Calculated properties

## Ge/Si(001)-2×1 with its top layer made of Ge and nothing else adsorbed, reaction SnH2* → SnH* + H* (decomposition of an adsorbed fragment; the group's H moves to a surface Ge atom that is two bonds from its site) bridging the two atoms of one dimer (Ge and Ge), lateral cell size 2.36 nm²
HSE06-D3(BJ)//r2SCAN+rVV10 results
remark: its k-points omit Γ, so the gap may be too wide
calculated band gap of the thin slab before the reaction step (surface states included): 1.17 eV
pre-reaction HOMO level of the slab relative to E_vac: -5.26 eV
slab LUMO energy relative to vacuum before the reaction step: -4.08 eV
calculated thin-slab band gap with surface states for the activated complex: 1.24 eV
calculated gap between the highest occupied and lowest unoccupied levels of the thin slab bearing the adsorbed products (surface states included): 1.12 eV

## (101) face of α-cristobalite (SiO2) bearing 4.9 single silanols (≡Si–OH) per square nanometre, reaction O-SiCl3* + N2H4 → O-SiCl2(NHNH2)* + HCl (co-reactant's ligand exchange; following O-H* + SiCl4 → O-SiCl3* + HCl; the grafted Si is bonded to one O of the surface), lateral cell size 1.63 nm²
HSE06-D3(BJ)//r2SCAN+rVV10 results
calculated band gap of the thin slab before the reaction step (surface states included): 7.69 eV
pre-reaction HOMO level of the slab relative to E_vac: -9.15 eV
slab LUMO energy relative to vacuum before the reaction step: -1.46 eV
calculated thin-slab Eg including surface states after reaction and desorption of any gaseous byproduct: 6.38 eV
energy of the slab's highest occupied state with respect to vacuum after reaction and desorption of any gaseous byproduct: -7.59 eV
E_LUMO of the reacted slab vs. vacuum (any gas-phase product removed): -1.21 eV